Rb4(O2)Br3 in C2/c was studied in r²SCAN+rVV10, where its O atomic magnetic moment μ(O) equals 0.31 μB.